YGaF6 in R-3 was studied in RS-DDH+SOC, where its calculated energy band gap equals 12.4 eV.
CaS3 in P-421m was studied in GGA-PBEsol, where its calculated energy band gap equals 1.3 eV.
Within AM05, CuYGe (copper yttrium germanide) in P63mc (on the lattice of CuYSn) is found to have a calculated energy band gap of 0.0 eV.
Ba4BiAsO8 in Cmmm was studied in HISS+SOC, where its calculated energy band gap equals 3.0 eV.
Within HSE, VCuGa2 intermetallic in P4/mmm is found to have a calculated energy band gap of 0.0 eV.
Within HSE, face-centered cubic Pd (+1.2% uniaxial strain along [110]) is found to have a calculated energy band gap of 0.0 eV. As measured, unstrained Pd (Fm-3m) has a band gap of 0 eV (a metal, no gap).
BaSbH in R3m was studied in HSE, where its calculated energy band gap equals 0.9 eV.
Within HSE, RbAsCl3F in P1 (-3% biaxial strain in the (001) plane) is found to have a calculated energy band gap of 4.7 eV.
Within revPBE0, BaP in P-6m2 is found to have a calculated energy band gap of 1.9 eV.
Within HSE, löllingite (FeAs2) is found to have a calculated energy band gap of 1.3 eV. Experimentally, FeAs2 (Pnnm) has a band gap of 0.2 eV (marcasite/loellingite type, 300 to 550 K, thermal gap, from slope Eg/2kT, resistivity vs temperature).
YHfCu2 intermetallic in P4/mmm (on the lattice of YHfZn2) was studied in MS-B86bl, where its calculated energy band gap equals 0.0 eV.
SrPtSe6 in P-1 was studied in HSEsol, where its calculated energy band gap equals 1.1 eV.